Calculated properties

optB88-vdW on rev-vdW-DF2 geometries gives an ordered monolayer of the carboxylic acid C12H22O2 (R-COOH → RCOO* + H*, R = undec-10-enyl, H* on a surface anion) on clean (101) facet of anatase-phase TiO<sub>2</sub> (5.17 molecules per nm², 2 per cell) (remark: not checked against measurements) a ΔE<sub>rxn</sub> per molecule (vs uncoated surface + gas, negative if favourable) of -2.44 eV.
rev-vdW-DF2 predicts that an ordered monolayer of the sulfonic acid C10H5F17O3S (R-SO3H → RSO3* + ½ H2, R = 1H,1H,2H,2H-perfluorodecyl) on clean TiN(100) surface (3.74 molecules per nm², 2 per cell) (remark: not checked against measurements) has a ΔE<sub>rxn</sub> per molecule (vs uncoated surface + gas, negative if favourable) of -3.36 eV, a grafting energy per unit area from the vapour onto the ungrafted surface (negative = favourable) of -12.6 eV/nm² and a substrate workfunction (WF) before SAM deposition of 3.18 eV.
BEEF-vdW on rev-vdW-DF2 geometries gives an ordered monolayer of the carboxylic acid C13H26O2 (R-COOH → RCOO* + H*, R = dodecyl, H* on a surface anion) on unmodified ZrO<sub>2</sub>(001) in the monoclinic phase (2.48 molecules per nm², 2 per cell) (remark: not checked against measurements; the surface may rebuild to a lower form; includes a rearrangement of the surface) a ΔE<sub>rxn</sub> per molecule (vs uncoated surface + gas, negative if favourable) of -2.41 eV.
r2SCAN+rVV10 on rev-vdW-DF2 geometries gives an ordered monolayer of the thiol C12H10S (R-SH → RS* + H*, R = biphenyl-4-yl, H* on a surface anion) on clean GaN(10-10) surface (3.04 molecules per nm², 1 per cell) (remark: not checked against measurements) a ΔE<sub>rxn</sub> per molecule (vs uncoated surface + gas, negative if favourable) of -3.63 eV.
r2SCAN+rVV10 on rev-vdW-DF2 geometries predicts that an ordered monolayer of the carboxylic acid C9H18O2 (R-COOH → RCOO* + H*, R = octyl, H* on a surface anion) on bare rutile SnO<sub>2</sub>(110) (2.33 molecules per nm², 1 per cell) (remark: not checked against measurements; sensitive to the slab's thickness) has a ΔE<sub>rxn</sub> per molecule (vs uncoated surface + gas, negative if favourable) of -3.44 eV.
BEEF-vdW on rev-vdW-DF2 geometries gives an ordered monolayer of the phosphonic acid C6H7O3P (R-PO(OH)2 → RPO3H* + H*, R = phenyl, H* on a surface anion) on bare hexagonal La2O3(0001) (4.99 molecules per nm², 2 per cell) (remark: not checked against measurements; protons moved, so the layer isn't quite the equation's product; includes a rearrangement of the surface) a ΔE<sub>rxn</sub> per molecule (vs uncoated surface + gas, negative if favourable) of -2.05 eV.
rev-vdW-DF2 gives an ordered monolayer of the alcohol C18H38O (R-OH → RO* + ½ H2, R = octadecyl) on clean NiAl(110) surface (4.33 molecules per nm², 1 per cell) (remark: not checked against measurements) a ΔE<sub>rxn</sub> per molecule (vs uncoated surface + gas, negative if favourable) of -2.44 eV, a grafting energy per unit area from the vapour onto the ungrafted surface (negative = favourable) of -10.6 eV/nm² and a substrate workfunction (WF) before SAM deposition of 4.90 eV.
rev-vdW-DF2 gives an ordered monolayer of the sulfonic acid C10H5F17O3S (R-SO3H → RSO3* + ½ H2, R = 1H,1H,2H,2H-perfluorodecyl) on adsorbate-free Mo(110) surface (3.58 molecules per nm², 1 per cell) (remark: not checked against measurements) a ΔE<sub>rxn</sub> per molecule (vs uncoated surface + gas, negative if favourable) of -3.12 eV, a grafting energy per unit area from the vapour onto the ungrafted surface (negative = favourable) of -11.2 eV/nm² and a substrate workfunction (WF) before SAM deposition of 4.86 eV.
rev-vdW-DF2 predicts that an ordered monolayer of the carboxylic acid C13H26O2 (R-COOH → RCOO* + ½ H2, R = dodecyl) on adsorbate-free Cu(110) surface (3.72 molecules per nm², 1 per cell) (remark: not checked against measurements; a thicker slab binds a little more weakly) has a ΔE<sub>rxn</sub> per molecule (vs uncoated surface + gas, negative if favourable) of -2.07 eV and a grafting energy per unit area from the vapour onto the ungrafted surface (negative = favourable) of -7.7 eV/nm².
BEEF-vdW on rev-vdW-DF2 geometries gives an ordered monolayer of the carboxylic acid C11H5F17O2 (R-COOH → RCOO* + ½ H2, R = 1H,1H,2H,2H-perfluorodecyl) on bare Nb(110) (3.26 molecules per nm², 1 per cell) (remark: not checked against measurements; a carboxylate has bent over, and binds through its carbon too) a ΔE<sub>rxn</sub> per molecule (vs uncoated surface + gas, negative if favourable) of -3.70 eV.
optB88-vdW on rev-vdW-DF2 geometries predicts that an ordered monolayer of C6H6O (R-OH → RO* + ½ H2, R = phenyl) on bare Pt(111) (4.28 molecules per nm², 2 per cell) (remark: not checked against measurements) has a ΔE<sub>rxn</sub> per molecule (vs uncoated surface + gas, negative if favourable) of -0.25 eV.
rev-vdW-DF2 gives an ordered monolayer of the amine C6H7N (R-NH2 → RNH2*, R = phenyl) on adsorbate-free Ni(111) surface (3.21 molecules per nm², 1 per cell) (remark: not checked against measurements) a ΔE<sub>rxn</sub> per molecule (vs uncoated surface + gas, negative if favourable) of -1.16 eV, a grafting energy per unit area from the vapour onto the ungrafted surface (negative = favourable) of -3.7 eV/nm² and a substrate workfunction (WF) before SAM deposition of 5.36 eV.
rev-vdW-DF2 gives an ordered monolayer of the alkyne C20H38 (Si-H* + R-C≡CH → Si-CH=CHR*, R = octadecyl) on H–Si(110) (one H on each surface Si) (4.79 molecules per nm², 2 per cell) (remark: not checked against measurements) a ΔE<sub>rxn</sub> per molecule (vs uncoated surface + gas, negative if favourable) of -3.45 eV and a grafting energy per unit area from the vapour onto the ungrafted surface (negative = favourable) of -16.5 eV/nm².
optB88-vdW on rev-vdW-DF2 geometries gives an ordered monolayer of the alkyne C14H26 (R-C≡CH → RCC* + ½ H2, R = dodecyl) on adsorbate-free Au(111) surface (3.92 molecules per nm², 2 per cell) (remark: not checked against measurements; without the herringbone reconstruction) a ΔE<sub>rxn</sub> per molecule (vs uncoated surface + gas, negative if favourable) of -1.06 eV.
BEEF-vdW on rev-vdW-DF2 geometries predicts that an ordered monolayer of the sulfonic acid C8H18O3S (R-SO3H → RSO3* + H*, R = octyl, H* on a surface anion) on bare tetragonal SrTiO3(001), TiO2-ended (3.3 molecules per nm², 1 per cell) (remark: not checked against measurements) has a ΔE<sub>rxn</sub> per molecule (vs uncoated surface + gas, negative if favourable) of -2.85 eV.
BEEF-vdW on rev-vdW-DF2 geometries predicts that an ordered monolayer of the phosphonic acid C12H24F3O3P (R-PO(OH)2 → RPO3H* + ½ H2, R = 12,12,12-trifluorododecyl) on adsorbate-free Ag(111) surface (4.63 molecules per nm², 1 per cell) (remark: not checked against measurements) has a ΔE<sub>rxn</sub> per molecule (vs uncoated surface + gas, negative if favourable) of -1.35 eV and a substrate workfunction (WF) before SAM deposition of 4.65 eV.